{"compound": "Ni₂Sn₂Al intermetallic", "space_group": "P3̄m1", "method": "r2SCAN+rVV10", "formation energy [eV atom⁻¹]": -0.2}
{"compound": "Li₄Ag intermetallic", "space_group": "I4/m", "method": "MS-PBEl", "formation energy [eV atom⁻¹]": -0.1}
{"compound": "MgCaSbH", "space_group": "P6̄m2", "method": "RPA@r2SCAN", "formation energy [eV atom⁻¹]": -0.6}
{"compound": "Ir4SiGe", "space_group": "P21/c", "system": "2 + 2 superlattice", "method": "r²SCAN", "formation energy [eV atom⁻¹]": -0.3}
{"compound": "iron platinum palladium silicide Fe₂PtPdSi₂", "space_group": "P4mm", "method": "rSCAN", "remark": "doubtful: it includes the strain energy of another functional's geometry", "formation energy [eV atom⁻¹]": -0.4}
{"compound": "bismuth oxide Bi₂O₃", "space_group": "P3̄m1", "experiment": "Bi2O3 (P21/c): formation enthalpy -577 kJ/mol (298 K)", "method": "GGA-PBEsol", "formation energy [eV atom⁻¹]": -1.2}
{"compound": "Rb₂Sn₂AsBi", "space_group": "P3m1", "method": "r²SCAN", "formation energy [eV atom⁻¹]": -0.4}
{"compound": "PbSi5", "space_group": "P21/m", "method": "PET-OMat-S (machine-learned potential)", "formation energy [eV atom⁻¹]": 0.2}
{"compound": "Sn₄S₂Se₅Te", "space_group": "P3m1", "method": "GGA-PBEsol", "remark": "doubtful: it includes the strain energy of another functional's geometry", "formation energy [eV atom⁻¹]": -0.3}
{"compound": "Fe₃Co₄Cu intermetallic", "space_group": "P4/mmm", "method": "GGA-PBEsol", "formation energy [eV atom⁻¹]": 0.0}
{"compound": "strontium iridium rhodium boride SrIrRhB₂", "space_group": "P2/c", "system": "m/n superlattice, m = 2, n = 2", "method": "GGA-PBEsol", "formation energy [eV atom⁻¹]": -0.6}
{"compound": "NaLiTi2S4", "space_group": "P21/m", "system": "2 + 2 superlattice", "method": "GGA-PBEsol", "formation energy [eV atom⁻¹]": -1.5}
{"compound": "Zn₃Cd₃SeSTe₄", "space_group": "Pm", "system": "m/n superlattice, m = 1, n = 1", "method": "GGA-PBEsol", "formation energy [eV atom⁻¹]": -0.4}
{"compound": "BaCaZn2Bi2H2", "space_group": "Pm", "system": "1 + 1 superlattice", "method": "r²SCAN", "formation energy [eV atom⁻¹]": -0.6}
{"compound": "NiCoPdPt₃Si₃Ge₃", "space_group": "Pm", "system": "m/n superlattice, m = 1, n = 1", "method": "MACE-MPA-0 (machine-learned potential)", "formation energy [eV atom⁻¹]": -0.4}
{"compound": "TaMo₃ intermetallic", "space_group": "Fm3̄m", "method": "r²SCAN", "formation energy [eV atom⁻¹]": -0.1}
{"compound": "Ba₂Au₂GaSn intermetallic", "space_group": "Pmc2₁", "system": "m/n superlattice, m = 1, n = 1", "method": "r²SCAN", "formation energy [eV atom⁻¹]": -0.7}
{"compound": "Ga₂In₂PN₂Sb", "space_group": "P4̄", "system": "m/n superlattice, m = 2, n = 2", "method": "MACE-MPA-0 (machine-learned potential)", "formation energy [eV atom⁻¹]": 0.0}
{"compound": "cobalt aluminum germanide Co₂Al₂Ge", "space_group": "P3̄m1", "method": "SevenNet-l3i5 (machine-learned potential)", "formation energy [eV atom⁻¹]": -0.5}
{"compound": "Ta₆WIr₅ intermetallic", "space_group": "Cmmm", "method": "SevenNet-0 (machine-learned potential)", "formation energy [eV atom⁻¹]": -0.5}
{"compound": "Nb₂V₂Pt intermetallic", "space_group": "P2/m", "system": "m/n superlattice, m = 1, n = 1", "method": "MS2", "remark": "doubtful: it includes the strain energy of another functional's geometry", "formation energy [eV atom⁻¹]": -0.2}
{"compound": "Sc₂SeSF₂", "space_group": "P4mm", "system": "m/n superlattice, m = 1, n = 1", "method": "DFT-LDA", "remark": "doubtful: it includes the strain energy of another functional's geometry", "formation energy [eV atom⁻¹]": -3.0}
{"compound": "Mo₂Fe₃Co₂Ni₃ intermetallic", "space_group": "Pm", "system": "m/n superlattice, m = 1, n = 1", "method": "r²SCAN", "remark": "doubtful", "formation energy [eV atom⁻¹]": 0.1}
{"compound": "LaYCd₆ intermetallic", "space_group": "P4/mmm", "system": "m/n superlattice, m = 1, n = 1", "method": "r²SCAN", "remark": "doubtful: it includes the strain energy of another functional's geometry", "formation energy [eV atom⁻¹]": -0.3}